Computed values

| Crystal | Symmetry | Method | Result |
|---|---|---|---|
| Si6Sn5Ge | Cm, monoclinic | PET-OMat-S (machine-learned potential) | shear modulus (Hill average) 36.14 GPa; Young's modulus (Hill average) 89.05 GPa; highest zone-centre vibration of the computed cell 437.7 cm⁻¹; energy of mixing from SiGe and SiSn in the Cm structure -8.134 meV/atom; Poisson's ratio (Hill average) 0.232; Vickers hardness (empirical estimate) 5.458 GPa |
| chalcopyrite GaP0.5As0.5 | I-42d, tetragonal | SevenNet-l3i5 (machine-learned potential) | shear modulus (Hill average) 34.65 GPa; Young's modulus (Hill average) 88.64 GPa; elastic constant C11 99.18 GPa; elastic constant C12 50.42 GPa; elastic constant C13 51.10 GPa; elastic constant C33 98.47 GPa |
| LaGe2TaO8 | I-4m2, tetragonal | r²SCAN+D3(BJ)-ATM | shear modulus (Hill average) 68.24 GPa; Young's modulus (Hill average) 182.8 GPa; elastic constant C11 336.5 GPa; elastic constant C12 61.08 GPa; elastic constant C13 128.1 GPa; elastic constant C33 431.1 GPa |
| Ga3Te2Se | Cm, monoclinic | MACE-MPA-0+D3(BJ) (machine-learned potential) | shear modulus (Hill average) 14.26 GPa; Young's modulus (Hill average) 35.98 GPa |
| Zr4CN3 | Pm-3m, cubic | PET-OMAD-S (machine-learned potential) | shear modulus (Hill average) 141.3 GPa; Young's modulus (Hill average) 352.3 GPa; energy of mixing from ZrN and ZrC in the Fm-3m structure -35.24 meV/atom |
| Al3In5Ga2As10 | Pm | PET-OMAD-S+D3(BJ) (machine-learned potential) | shear modulus (Hill average) 28.80 GPa; Young's modulus (Hill average) 75.13 GPa; highest zone-centre vibration of the computed cell 366.2 cm⁻¹; energy of mixing from In4GaAs5 and Al4GaAs5 in the Cm structure 3.622 meV/atom; Poisson's ratio (Hill average) 0.304; Vickers hardness (empirical estimate) 4.348 GPa |
| In3Al2GaN6 | C2/m | PET-OMat-S (machine-learned potential) | shear modulus (Hill average) 101.4 GPa; Young's modulus (Hill average) 257.9 GPa; highest zone-centre vibration of the computed cell 561.6 cm⁻¹; energy of mixing from InAlN2 and InGaN2 in the R-3m structure 3.834 meV/atom |
| ordered Mg0.5Zn0.5Sn0.5Si0.5O3 | R3, rhombohedral | rigid-ion Morse (force field) | shear modulus (Hill average) 67.97 GPa; Young's modulus (Hill average) 177.8 GPa; elastic constant C11 323.8 GPa; elastic constant C12 137.2 GPa; elastic constant C13 64.97 GPa; elastic constant C33 240.7 GPa |